First-principles data

1. TlGaSeTe (space group R3m, #160): MACE-MPA-0+D3(BJ) (machine-learned potential) (remark: doubtful: it relaxed to a cell whose proportions differ from the given one's by over 8%) average volume per atom 28.6 Å^3/atom
2. TaNb2Ge6 (space group C222): WC density of states within about 0.4 eV of the Fermi energy 0.346 states/eV per atom
3. In₄GaP₂Sb₃ (space group Cm, #8): PBEsol ΔH_f -0.11 eV atom⁻¹
4. (112̄0) GeSiCSn surface (space group P3m1, #156), 7.4 Å thick layer: PBE+D3(BJ) electron affinity 4.24 eV
5. LiPt (space group P-6m2), (11-20) surface, 6.9 Å film: MACE-MPA-0 (machine-learned potential) surface formation energy 1.50 J/m2
6. Sc2InGaO6 (space group P-3m1): MACE-MPA-0 (machine-learned potential) ΔH_f -2.63 eV atom⁻¹
7. (010) ZrPtSi₂ surface (space group Pmn2₁, #31), 11.5 Å thick layer: r2SCAN surface formation energy 1.86 J/m2
8. (110) TiRhCoAl surface (space group P4mm, #99), 4.2 Å thick layer: PBEsol density of states within about 0.2 eV of the Fermi energy 0.775 states/eV per atom
9. NaLiTaNbO₆ (space group R3, #146), neutral point defect Vac_Nb, 40-atom supercell, referenced to the pure elements: MACE-MPA-0 (machine-learned potential) formation energy E_f 14.64 eV
10. W₂SSe₃ (space group Pmn2₁, #31): PBE+D3(BJ) length of lattice vector a 3.245 angstrom, unit-cell parameter b 12.66 angstrom, cell parameter along the c axis 5.615 angstrom
11. (100) MgZnO₂ surface (space group Pmn2₁, #31), 9.9 Å thick layer: PBE surface formation energy 1.10 J/m2
12. Cu3P (space group P-3c1), neutral Cu vacancy (next to 9 Cu and 3 P), 24-atom cell, P-rich: RPBE (remark: doubtful: it includes the strain energy of another functional's geometry) formation energy E_f 0.08 eV